Calculated properties

## cubic Cs2AgIrCl6 [Fm-3m]
SevenNet-l3i5 (machine-learned potential) results
formation energy: -1.12 eV per atom

## CrVO4-type InVO4
hybrid DFT (HSE06) results
computed smallest direct gap: 4.840 eV
hole mass (harmonic mean over directions): 1.399 m_e

## cubic PtSn [Pm-3m]
hybrid DFT (HSE06) results
density of states within about 0.2 eV of the Fermi level: 0.377 states/eV per atom
mean Fermi velocity: 10.00 10⁵ m/s
energy relative to the P63/mmc structure: 394.6 meV/atom

## cubic PtMg7 [Fm-3m]
SevenNet-l3i5 (machine-learned potential) results
lowest optical phonon at the zone centre (negative if imaginary): -28.80 cm⁻¹

## FeIrO4 [I41md]
DFT (PBEsol) results
density of states within about 0.4 eV of the Fermi level: 0.528 states/eV per atom
largest spin moment on one atom: 1.073 μB

## trigonal InSbSSe2 [P3m1]
rev-vdW-DF2 results
mean electron effective mass: 0.15 electron masses

## tetragonal LuSbO4 [I41/amd]
DFT (r2SCAN) results
formation energy: -2.45 eV per atom

## Pb2Cd2S3Se [P4/mmm]
DFT (r2SCAN) results
lattice constant a: 5.820 Å
lattice constant c: 5.743 Å
density: 6.952 g/cm³
mean distance to the nearest neighbour: 2.872 Å